BaFe2O4 (barium monoferrite) (Cmc2_1), transition: Néel by r2SCAN+U fit to orders → mean-field Néel temperature by the fit to orders 1280 K, Curie-Weiss temperature by the fit to orders -1296 K, magnon bandwidth by the fit to orders 133 meV, magnon speed by the fit to orders 37.0 km/s
LiCa3OsO6 (R-3c), transition: Néel by r2SCAN fit to orders → mean-field Néel temperature by the fit to orders 173 K, Curie-Weiss temperature by the fit to orders -215 K, magnon bandwidth by the fit to orders 31 meV, magnon speed by the fit to orders 18.9 km/s
NiTeO4 (P21/c), transition: Néel by r2SCAN+U fit to orders → mean-field Néel temperature by the fit to orders 65 K, Curie-Weiss temperature by the fit to orders -61 K, magnon bandwidth by the fit to orders 18 meV, magnon speed by the fit to orders 7.9 km/s
Cr4NbW2O14 (P4_2nm), transition: Néel by r2SCAN+U fit to orders → mean-field Néel temperature by the fit to orders 153 K, Curie-Weiss temperature by the fit to orders 39 K, magnon bandwidth by the fit to orders 130 meV, magnon speed by the fit to orders 2.4 km/s